DFT results

HSE06 hybrid DFT predicts that Al₃GeNbO₁₄SiSr₃ (P3) (remark: doubtful: it includes the strain energy of another functional's geometry) has an energy of mixing from Sr3Al3Ge2NbO14 and Sr3Al3Si2NbO14 in the P321 structure of -0.008 meV/atom.